Calculated properties

| crystal | space group | case | theory | remark | result |
|---|---|---|---|---|---|
| Cr₄CN₃ | P6̄m2 | (303̄1) surface plane | DFT (r2SCAN) | - | surface energy per unit area 2.14 J m⁻² |
| TcReB₄ | Pmma | - | the Boltzmann equation for a metal (r2SCAN, scaled by Ziman's formula, with PBEsol's spin-orbit correction) | - | phonon-limited electrical resistivity at 77 K from the Ziman formula 0.45 uOhm cm |
| In₂NaN₂ | R3̄m | - | r2SCAN+rVV10 | - | formation energy -0.02 eV per atom |
| B₂OS₂ | Cmc2₁ | - | hybrid DFT (HSE06) | - | formation energy -1.01 eV per atom |
| Co₂NbYSb₂ | P4̄m2 | temperature: 300 | DFT (r2SCAN) | - | largest principal value of the r2SCAN BTE lattice thermal conductivity tensor at 300 K 11.70 W/m-K; average lattice thermal conductivity κL at 300 K without isotope scattering (Boltzmann transport equation, r2SCAN) 11.32 W/m-K; fractional four-phonon contribution to the inverse lifetime of heat-carrying phonons at 300 K from Boltzmann transport theory at the r2SCAN level 5.5 %; phonon mean-free-path at a normalised accumulated thermal conductivity of 0.5 at 300 K (Peierls–Boltzmann equation, r²SCAN) 23.4 nm; r2SCAN phonon thermal conductivity in the a direction at 300 K from Boltzmann transport theory 11.70 W/m-K; lattice thermal conductivity along the b axis at 300 K (BTE, r2SCAN) 11.70 W/m-K |
| Mg₃Na₂F₈ | C2/m | - | the Bethe-Salpeter equation for an X-ray absorption spectrum (on r2SCAN's bands) | at one of F's 3 sites | BSE absorption cross-section at the first F K-edge peak 1.36 Mb |
| Zr2CBr2 | P-3m1 | - | DFT-PBEsol | - | intrinsic (phonon-limited) resistivity along the easy transport direction at 300 K 32.10 uOhm cm; ratio of the resistivity along the least conductive direction to that along the most conductive 116.77; phonon-limited electrical resistivity at 77 K from the Ziman formula 5.30 uOhm cm; phonon-limited (1/ρ)(dρ/dT) at T = 300 K 0.408 % per K; Drude relaxation time at 300 K 20.0 fs; PBEsol plasma energy 2.26 eV |
| AlGaCu₂O₄ | P3̄m1 | - | DFT (r2SCAN) | - | mean atomic volume 10.4 Å^3/atom |